First-principles data

When Sc₆PdGa₅ (Cmmm, orthorhombic) is calculated with DFT-r2SCAN, the real part of the relative permittivity at 633 nm is 1.3 and the imaginary part of the dielectric function at 633 nm is 22.
We ran DFT-r2SCAN on the 193Ir Mössbauer spectrum of Y3IrGe3 (C2/m) and found that its δIS (Ir, rel. to Ir metal) is 0.39 mm/s.
We ran DFT-r2SCAN on Sc₃AsSe₂ (Immm, orthorhombic) and found that its product of resistivity and electron mean free path along the least favourable axis is 18.4 ×10⁻¹⁶ Ω m².
We ran r²SCAN+rVV10 on BaGaSbS₄ (P2₁/m, monoclinic) and found that its elastic tensor component C46 is -1.9 GPa.
When MnS2 (P63mc) is calculated with r²SCAN+rVV10, the first-neighbor distance r(Mn–S) is 2.33 Å.
When Mg₂AlB₆ (Pbam, orthorhombic) is calculated with DFT-r2SCAN, the unscreened Drude plasma energy is 4.99 eV, the lowest of the three principal unscreened plasma energies is 2.67 eV, the energy of the lowest plasmon mode is 2.75 eV, the threshold photon energy ħω_ib for interband absorption is 3.85 eV, the spectral width of the transmission window above the plasmon is 1.10 eV and the Q_LSP (−ε′/ε″) at 633 nm is 0.00.
We ran DFT-r2SCAN on ScRu₆P₄ (P-6m2, hexagonal) and found that its real part of the relative permittivity at 633 nm is 6.9 and its imaginary part of the dielectric function at 633 nm is 24.
We ran DFT-r2SCAN on NiCu2 (Pnma) and found that its unscreened Drude plasma energy is 4.75 eV, its lowest of the three principal unscreened plasma energies is 4.26 eV, its energy of the lowest plasmon mode is 10.72 eV, its Q_LSP (−ε′/ε″) at 633 nm is 0.50, its solar absorptance of an opaque sample is 32 % and its luminous transmittance of a 10 nm thick film is 25 %.
We ran DFT-r2SCAN on Ta₅Ga₂Al (I4/mcm, tetragonal) and found that its electronic density of states at the Fermi level N(EF) is 0.50 per eV per atom.
We ran DFT-r2SCAN on Li₂RuO₃ (C2/m, monoclinic) and found that its average QTAIM charge of Li is 0.90 e, its average QTAIM charge of Ru is 1.70 e and its average QTAIM charge of O is -1.17 e.
When Ag5Cu3F12 (P-62m) is calculated with DFT-r2SCAN, the m(Cu) is 0.91 μ_B.
We ran DFT-r2SCAN on La₆Pd₂Ga (Immm, orthorhombic) and found that its ⟨V_Bader⟩(La) is 29.8 Å³, its ⟨V_Bader⟩(Pd) is 29.2 Å³ and its ⟨V_Bader⟩(Ga) is 36.2 Å³.